DFT results

KFePdF6 (Pmmm)
functional: r2SCAN linear response, mean field
mean-field Néel temperature by linear response: 1005 K